Simulation summary

[r²SCAN] Li2Ga7 (space group R3m): optical dielectric constant calculated with r2SCAN = 25.95
[r²SCAN] V₆MoMn (space group R3̄m, #166): modulus of rigidity (G) = 74 GPa, Young's modulus = 192 GPa
[PBEsol+DMFT at 600 K, paramagnetic, with an assumed rate for phonons] perovskite SrFeO₃, double counting: following, bands: pbesol, kelvin: 600: paramagnetic-state electrical resistivity at 600 K from dynamical mean-field theory = 460 μΩ·cm, paramagnetic DMFT Seebeck coefficient at 600 K = -3 μV/K
[r2SCAN+rVV10] Sc2NiS (space group Cmcm), (010) surface, no spin: surface energy γ = 0.8 J/m^2
[GGA-PBEsol] Ti₄NbN₄ (space group I4/m, #87): volumetric mass density = 6.01 g/cm^3, decomposition energy (negative if stable) = 27 meV/atom, N(EF) = 0.49 per eV per atom
[r²SCAN] FeIr₅ (space group Cmmm, #65): ΔEf = -0.1 eV atom⁻¹
[r²SCAN] NdGa3(BO3)4 (space group R32): ΔEf = -2.6 eV atom⁻¹
[r²SCAN] Na₃Pd₂O₄ (space group Cmcm, #63), (010)-oriented surface: work function Φ = 3.4 eV
[r²SCAN] Ni₄Sn (space group Imma, #74), (001)-oriented surface: work function Φ = 4.3 eV
[r2SCAN with independent particles and HSE06's gap, at 589 nm] Pb₃(BO₃)₂ (space group C2/m, #12): refractive-index anisotropy Δn at 589 nm (when below the direct energy gap) = 0.137, refractive index at 589 nm (for photon energies below the direct gap) = 2.07
[r²SCAN] TiWCu (space group P4/nmm, #129): average volume per atom = 15 Å^3/atom
[r²SCAN] Cs₄FeGa₃S₈ (space group P1, #1): net magnetization = 0.0 μ_B/atom